DFT results

r2SCAN meta-GGA gives Ni8ZnGe2 in Immm a permittivity at 633 nm (ε1) of -11 and a permittivity at 633 nm (ε2) of 17.